Within r2SCAN meta-GGA, a neutral germanium vacancy (V$_{\mathrm{Ge}}$) (3-fold site) in Ge$_{2}$Si$_{5}$C$_{5}$ [No. 156] (vs. pure elements, 48 atoms/cell) is found to have a defect formation energy of 5.61 eV.
Within r2SCAN meta-GGA, a neutral carbon vacancy (V$_{\mathrm{C}}$) (site 3 of 4) in W$_{3}$MoC$_{2}$ [No. 10] (vs. pure elements, 36 atoms/cell) is found to have a defect formation energy of 0.71 eV.
Within MACE-MPA-0 (machine-learned potential), neutral interstitial hydrogen (H$_{\mathrm{i}}$) in Fe$_{4}$Co$_{2}$PtNi [No. 123] (vs. pure elements, 32 atoms/cell) is found to have a defect formation energy of 0.12 eV.
Within DFT-LDA, a neutral germanium vacancy (V$_{\mathrm{Ge}}$) (site 8 of 8) in SnGe$_{2}$ [No. 25] (supercell of 24 atoms, under tin-rich conditions) is found to have a defect formation energy of 1.55 eV.
Within MACE-MPA-0+D3(BJ) (machine-learned potential), a neutral Te-on-Se antisite (site 1 of 3) in Hf3S2Se3Te [Cm] (27-atom cell, from the pure elements) is found to have a defect formation energy of 0.89 eV.
A neutral phosphorus-on-indium antisite defect (P$_{\mathrm{In}}$) in InGa$_{2}$P$_{3}$ [No. 3] (vs. pure elements, 24 atoms/cell) was studied in DFT (PBEsol), where its defect formation energy equals 2.04 eV.
A neutral Ga-on-In antisite (site 2 of 2) in In3GaN4 [R-3m] (32-atom cell, from the pure elements) was studied in DFT-LDA (remark: doubtful: it includes the strain energy of another functional's geometry), where its defect formation energy equals -0.21 eV.
A neutral platinum-on-indium antisite defect (Pt$_{\mathrm{In}}$) in Pt$_{9}$In$_{2}$Bi [No. 123] (vs. pure elements, 24 atoms/cell) was studied in mBEEF (remark: doubtful: it includes the strain energy of another functional's geometry), where its defect formation energy equals 2.50 eV.